DFT results

## hydroxylated (1-102)-oriented α-Al$_{2}$O$_{3}$ slab with 4.1 singly coordinated and 4.1 bridging OH groups per nm², surface O atom (bonded to 3 Al, and to Hf of the adsorbate; 1.2 Å below the adsorbate-free surface's top heavy atom) beside intact adsorbed HfCl4, 0.82 nm⁻² coverage
r2SCAN+rVV10 results
remark: a bond of the surface opens
smallest bonded O–Al distance: 1.89 Å
largest bond length d(O–Al): 2.05 Å
length of the O-Hf bond to the adsorbed species: 2.19 Å